Simulation summary

MoO2 (molybdenum dioxide) (space group Pbcn); DFT (LDA) (remark: doubtful: it includes the strain energy of another functional's geometry); relative energy vs. the Pa-3 polymorph: -316.9 meV/atom
MgSe2 (space group P-3m1); MACE-MPA-0 (machine-learned potential) (remark: doubtful: it includes the strain energy of another functional's geometry); relative energy vs. the Pa-3 polymorph: 422.2 meV/atom
SiO2 (silica) (space group I41/amd); MACE-MPA-0 (machine-learned potential); relative energy vs. the Pa-3 polymorph: -309.4 meV/atom
ZnO2 (zinc peroxide) (space group Fm-3m); TPSS (remark: doubtful: it includes the strain energy of another functional's geometry); relative energy vs. the Pa-3 polymorph: 561.4 meV/atom
CO2 (carbon dioxide) (space group P42/mnm), P41212 starting geometry; MACE-MPA-0 (machine-learned potential) (remark: doubtful: it includes the strain energy of another functional's geometry); relative energy vs. the Pa-3 polymorph: 1.44 meV/atom
CS2 (carbon disulfide) (space group P63/mmc); TM (remark: doubtful: it includes the strain energy of another functional's geometry); relative energy vs. the Pa-3 polymorph: 1367 meV/atom